HfK3Sc3Se8 (R-3m) | r2SCAN+rVV10 | energy spacing of the two uppermost valence bands 0.00 eV
strontium selenate (P21/c) | r²SCAN | energy spacing of the two uppermost valence bands 0.00 eV